α-quartz SiO2(0001) surface with 9.7 geminal OH groups per nm², etch step (*O)SiF3 + COF2(g) → *OCOF + SiF4(g) (COF2 breaking the last Si-O back bond; once the site has reacted with 1 HF), cell area 1.44 nm² / transition-state theory on r2SCAN+rVV10 (remark: this method missed its lab check on barriers) / log10 of the forward rate per vacant site (s⁻¹) from the gas at a reactant partial pressure of 1 Torr and 25 °C -41.8 / log10 of the forward rate per vacant site (s⁻¹) from the gas at a reactant partial pressure of 1 Torr and 250 °C -24.3 / log10 of the forward rate per vacant site (s⁻¹) from the gas at a reactant partial pressure of 1 Torr and 600 °C -14.8 / base-10 logarithm of the first-order rate constant in s⁻¹ for reaction of the adsorbed reactant at 25 °C -35.0 / base-10 logarithm of the first-order rate constant in s⁻¹ for reaction of the adsorbed reactant at 250 °C -15.7 / base-10 logarithm of the first-order rate constant in s⁻¹ for reaction of the adsorbed reactant at 600 °C -5.5
(2×1)-reconstructed Si(100) carrying one H on every dimer atom, etch step (*Si)2(*SiH)SiH + HF(g) → (*Si)(*SiH)SiHF + *SiH (HF breaking the Si-Si back bond), 1.18 nm² supercell / transition-state theory on RPBE//r2SCAN+rVV10 (remark: r2SCAN+rVV10 missed its lab check on barriers) / base-10 logarithm of the forward rate per unoccupied site in s⁻¹, from the gas at 1 Torr, 25 °C -24.7 / base-10 logarithm of the forward rate per unoccupied site in s⁻¹, from the gas at 1 Torr, 250 °C -12.7 / base-10 logarithm of the forward rate per unoccupied site in s⁻¹, from the gas at 1 Torr, 600 °C -6.1
(100)-(2×1) Si0.5Ge0.5 with one Cl on each dimer atom, etch step (*Si)2(*SiCl)GeCl + HCl(g) → (*Si)2GeCl2 + *SiHCl (HCl breaking the Ge-Si dimer bond), Ge site with initial d(Ge–Cl) = 2.16 Å and d(Ge–Si) = 2.40, 2.41, 2.46 Å, 1.22 nm² supercell / transition-state theory on HSE06-D3(BJ)//r2SCAN+rVV10 (remark: r2SCAN+rVV10 missed its lab check on barriers; one random arrangement of the alloy) / base-10 logarithm of the forward rate per unoccupied site in s⁻¹, from the gas at 1 Torr, 25 °C -25.0 / base-10 logarithm of the forward rate per unoccupied site in s⁻¹, from the gas at 1 Torr, 250 °C -13.1 / base-10 logarithm of the forward rate per unoccupied site in s⁻¹, from the gas at 1 Torr, 600 °C -6.7 / log10 of the first-order rate constant in s⁻¹ for reaction of the adsorbed reactant at 25 °C -18.7 / log10 of the first-order rate constant in s⁻¹ for reaction of the adsorbed reactant at 250 °C -5.8
Ge(100)-(2×1), with one H on each dimer atom, reaction Ge-H* + BCl3 → Ge-BCl2* + HCl (ligand exchange on a hydrogen-ended surface), 1.28 nm² cell / transition-state theory on rev-vdW-DF2//r2SCAN+rVV10 (remark: not checked against measurements) / log10 of the rate in s⁻¹ per unoccupied site for gas-phase reactant at 1 Torr crossing the barrier at 100 °C -11.8 / log10 of the rate in s⁻¹ per unoccupied site for gas-phase reactant at 1 Torr crossing the barrier at 200 °C -8.9 / log10 of the rate in s⁻¹ per unoccupied site for gas-phase reactant at 1 Torr crossing the barrier at 300 °C -6.9 / log10 of the rate in s⁻¹ per unoccupied site for gas-phase reactant at 1 Torr crossing the barrier at 400 °C -5.5 / log₁₀ of the first-order rate constant for reaction from the adsorbed state, in s⁻¹, at 100 °C -3.7 / log₁₀ of the first-order rate constant for reaction from the adsorbed state, in s⁻¹, at 200 °C -0.1